Simulation summary

crystal  symmetry  functional  result  expt.
RbNa₂LiH₄  #63  r2SCAN shifted to the HSE06 gap  n (E ∥ a, λ = 589 nm) 1.70; refractive index for 589 nm light polarised parallel to the b-axis 1.71; n (E ∥ c, λ = 589 nm) 1.69  -
V₃O₂F₆  #2  r2SCAN+U shifted to the HSE06 gap  n at 589 nm along the indicatrix axis 17° from the crystallographic c axis 1.72; refractive index for 589 nm light polarised at an angle of 17° to the a-axis 1.95; refractive index at 589 nm in a direction 12° from the b axis 3.21  -
MgMn₂(PO₄)₂  #2  r2SCAN+U shifted to the HSE06 gap  refractive index for 589 nm light polarised at an angle of 30° to the a-axis 1.66; n at 589 nm along the indicatrix axis 17° from the crystallographic c axis 1.66; refractive index at 589 nm in a direction 13° from the b axis 1.67  -
Yb₃P₆O₆N₈  #147  r2SCAN shifted to the HSE06 gap  refractive index for 589 nm light polarised normal to the c axis 1.93; n (E ∥ c, λ = 589 nm) 1.96  -
C₁₃H₉Cl₂N₅  #2  r2SCAN+rVV10 shifted to the HSE06 gap  n at 589 nm along the indicatrix axis 41° from the crystallographic c axis 1.66; refractive index at 589 nm in a direction 48° from the b axis 1.95; refractive index for 589 nm light polarised at an angle of 37° to the a-axis 2.02  -
C₁₄H₁₃AgBF₄N₅  #2  r2SCAN+rVV10 shifted to the HSE06 gap  refractive index for 589 nm light polarised at an angle of 27° to the a-axis 1.54; refractive index at 589 nm in a direction 10° from the b axis 1.81; n at 589 nm along the indicatrix axis 28° from the crystallographic c axis 2.22  -
K₂MnF₅·H₂O  #11  r2SCAN+U shifted to the HSE06 gap  refractive index for 589 nm light polarised parallel to the b-axis 1.44; n at 589 nm along the indicatrix axis 25° from the crystallographic c axis 1.47; refractive index for 589 nm light polarised at an angle of 19° to the a-axis 1.48  refractive index = 1.423 (single crystal, at 656 nm, greatest principal value)
Ca₂NiF₆  #136  r2SCAN+U shifted to the HSE06 gap  refractive index for 589 nm light polarised normal to the c axis 1.45; n (E ∥ c, λ = 589 nm) 1.48  -
Cs₂MgCdBi₂  #115  r2SCAN+rVV10 shifted to the HSE06 gap  refractive index for 589 nm light polarised normal to the c axis 3.82; n (E ∥ c, λ = 589 nm) 3.59  -
AsO₂  #7  r2SCAN+rVV10 shifted to the HSE06 gap  n at 589 nm along the indicatrix axis 42° from the crystallographic c axis 1.89; refractive index for 589 nm light polarised parallel to the b-axis 1.92; refractive index for 589 nm light polarised at an angle of 13° to the a-axis 1.94  -
CsAlP₂Se₂S₅  #5  r2SCAN+rVV10 shifted to the HSE06 gap  refractive index at 589 nm nearly normal to the ab plane 2.22; refractive index for 589 nm light polarised parallel to the b-axis 2.39; refractive index for 589 nm light polarised at an angle of 5° to the a-axis 2.41  -
RbPuSnSe₃  #11  r2SCAN+rVV10 shifted to the HSE06 gap  n at 589 nm along the indicatrix axis 5° from the crystallographic c axis 2.45; n(589 nm) nearly ⊥ bc 2.64; refractive index for 589 nm light polarised parallel to the b-axis 3.19  -
KGdO2  R-3m  r2SCAN shifted to the HSE06 gap  refractive index for 589 nm light polarised normal to the c axis 1.90; n (E ∥ c, λ = 589 nm) 1.81  -
TlAgPu₂Br₈  #10  r2SCAN+rVV10 shifted to the HSE06 gap  refractive index for 589 nm light polarised at an angle of 39° to the a-axis 1.90; refractive index for 589 nm light polarised parallel to the b-axis 1.99; n at 589 nm along the indicatrix axis 43° from the crystallographic c axis 2.02  -
C₁₂H₁₈Co₃N₄O₁₈  #2  r2SCAN+U+rVV10 shifted to the HSE06 gap  refractive index for 589 nm light polarised at an angle of 30° to the a-axis 1.55; n at 589 nm along the indicatrix axis 9° from the crystallographic c axis 1.94; refractive index at 589 nm in a direction 36° from the b axis 1.95  -
Li₂MgHfO₄  #119  r2SCAN shifted to the HSE06 gap  refractive index for 589 nm light polarised normal to the c axis 1.85; n (E ∥ c, λ = 589 nm) 1.91  -
BaMoSbO6  P312  r2SCAN+U shifted to the HSE06 gap  refractive index for 589 nm light polarised normal to the c axis 2.18; n (E ∥ c, λ = 589 nm) 2.02  -
LaSnF₇  #14  r2SCAN shifted to the HSE06 gap  refractive index at 589 nm nearly normal to the ab plane 1.46; refractive index for 589 nm light polarised parallel to the b-axis 1.46; refractive index for 589 nm light polarised at an angle of 9° to the a-axis 1.47  -
BaCaSe₂  #129  r2SCAN+rVV10 shifted to the HSE06 gap  refractive index for 589 nm light polarised normal to the c axis 2.35; n (E ∥ c, λ = 589 nm) 2.36  -
LiTlHfF₆  #163  r2SCAN shifted to the HSE06 gap  refractive index for 589 nm light polarised normal to the c axis 1.56; n (E ∥ c, λ = 589 nm) 1.57  -
KFe₃(HPO₄)₂(H₂PO₄)F₂  #15  r2SCAN+U shifted to the HSE06 gap  n at 589 nm along the indicatrix axis 28° from the crystallographic c axis 1.60; refractive index for 589 nm light polarised parallel to the b-axis 1.62; refractive index for 589 nm light polarised at an angle of 42° to the a-axis 1.64  -
PbAlO(AsO₄)  #15  r2SCAN shifted to the HSE06 gap  refractive index for 589 nm light polarised at an angle of 26° to the a-axis 1.98; n at 589 nm along the indicatrix axis 49° from the crystallographic c axis 2.02; refractive index for 589 nm light polarised parallel to the b-axis 2.04  -
KAgCl₂  #63  r2SCAN+rVV10 shifted to the HSE06 gap  n (E ∥ a, λ = 589 nm) 1.77; refractive index for 589 nm light polarised parallel to the b-axis 1.80; n (E ∥ c, λ = 589 nm) 1.75  -
Ti4VO8  P1  r2SCAN+U shifted to the HSE06 gap  refractive index at 589 nm in a direction 27° from the b axis 2.60; refractive index for 589 nm light polarised at an angle of 17° to the a-axis 3.07; n at 589 nm along the indicatrix axis 64° from the crystallographic c axis 3.52  -
Rb₃CaGe₂Cl₉  #164  r2SCAN+rVV10 shifted to the HSE06 gap  refractive index for 589 nm light polarised normal to the c axis 2.02; n (E ∥ c, λ = 589 nm) 2.00  -
BaIn2As2O7  R32  r2SCAN shifted to the HSE06 gap  refractive index for 589 nm light polarised normal to the c axis 1.81; n (E ∥ c, λ = 589 nm) 1.75  -
FrPmSe₂  #166  r2SCAN+rVV10 shifted to the HSE06 gap  refractive index for 589 nm light polarised normal to the c axis 2.50; n (E ∥ c, λ = 589 nm) 2.41  -
PbHfSi₂O₇  #5  r2SCAN shifted to the HSE06 gap  n (E ∥ c, λ = 589 nm) 1.88; refractive index for 589 nm light polarised parallel to the b-axis 1.93; refractive index n at 589 nm for polarisation normal to (100) 1.96  -
FrSbO(OH)4  P-1  r2SCAN shifted to the HSE06 gap  refractive index for 589 nm light polarised at an angle of 19° to the a-axis 1.65; refractive index at 589 nm nearly normal to the ac plane 1.66; n at 589 nm along the indicatrix axis 9° from the crystallographic c axis 1.67  -
Li₂CePmSe₄  #10  r2SCAN shifted to the HSE06 gap  refractive index n at 589 nm for polarisation normal to (100) 2.34; refractive index for 589 nm light polarised parallel to the b-axis 2.45; n (E ∥ c, λ = 589 nm) 2.46  -
CsPmIn2Br6  R3  r2SCAN+rVV10 shifted to the HSE06 gap  refractive index for 589 nm light polarised normal to the c axis 2.08; n (E ∥ c, λ = 589 nm) 2.04  -
Rb₂CrCl₄  #64  r2SCAN+U+rVV10 shifted to the HSE06 gap  n (E ∥ a, λ = 589 nm) 1.68; refractive index for 589 nm light polarised parallel to the b-axis 1.98; n (E ∥ c, λ = 589 nm) 1.98  -